Computed values

When MnFeTe<sub>2</sub>(10-10) surface (No. 164) (3.5 Å film) is calculated with AM05, the WF is 4.39 eV.
We ran r2SCAN on the neutral Sn self-interstitial in SnSi<sub>3</sub>Ge<sub>4</sub> (No. 121) (32-atom cell, from the pure elements) (remark: doubtful) and found that its defect formation energy is 4.45 eV.
We ran PBE0@PBE on CsCl-type potassium iodide and found that its calculated minimum direct band gap is 5.259 eV. As measured, KI (rocksalt, Fm-3m) has a band gap of 6.3 eV (80 K, direct, Γ15(3/2)-Γ1 interband threshold, optical absorption).
When RuRh(11-20) surface (No. 187) (5.4 Å film) is calculated with RPBE (remark: doubtful: it includes the strain energy of another functional's geometry), the surface energy γ is 2.64 J m-2.
When the (110) surface of TaC (F-43m) (6.7 Å film) is calculated with PW91 (remark: doubtful: it includes the strain energy of another functional's geometry), the surface energy γ is 2.19 J m-2. When TaC (phase not stated) is measured, the mean surface energy is 1.29 J/m² (1373 K).
When ScTi<sub>3</sub>N<sub>4</sub> (No. 166) is calculated with PBE, the ΔH<sub>f</sub> is -1.76 eV/atom.
We ran PBE on TiNbC<sub>2</sub>(110) surface (No. 123) (6.6 Å film) and found that its electronic density of states near the Fermi level (within about 0.2 eV) is 0.234 states/eV per atom.
We ran PBE on the (0001) surface of MoGaSi (P3212) (8.8 Å film) and found that its WF is 4.08 eV.
We ran WC on a (010) film of ZrSi (about 8 Å thick) and found that its electronic density of states near the Fermi level (within about 0.2 eV) is 0.469 states/eV per atom.
When a neutral Sb-site vacancy (site 3 of 6) in InGa<sub>2</sub>Sb<sub>3</sub> (No. 1) (24-atom cell, from the pure elements) is calculated with PET-OMat-S (machine-learned potential), the defect formation energy is 1.73 eV.
We ran PBE on Ni substituting for Fe in bcc Fe (Im-3m) (6.25% Ni) and found that its electronic density of states near the Fermi level (within about 0.4 eV) is 0.917 states/eV per atom, its degree of spin polarisation around E<sub>F</sub> is 1.57 %, its total spin moment m<sub>s</sub> of the cell is 36.72 μB and its largest on-site spin moment is 2.442 μB.
When a neutral Au antisite on the Na site in NaAu<sub>2</sub> (No. 141) (under -0.5% of biaxial strain in the (001) plane, 24-atom cell, Na-rich) is calculated with PBE, the defect formation energy is 1.77 eV.
When Ta<sub>2</sub>Mo<sub>3</sub> (No. 69) is calculated with PBE, the V/N is 16.7 Å^3/atom.
When I replacing Se (site 1 of 3) in a sheet of Sb<sub>2</sub>Se<sub>3</sub> (antimony(III) selenide) (16.7% I) is calculated with HSE06 (remark: doubtful), the calculated max. energy gap near E<sub>F</sub> is 0.535 eV.
We ran LDA on GaAlN<sub>2</sub> (No. 156) and found that its cell length a is 3.125 Å and its lattice constant c is 10.11 Å.
We ran TPSS on In<sub>5</sub>GaAs<sub>6</sub> (No. 8) and found that its ΔH<sub>f</sub> is -0.22 eV/atom.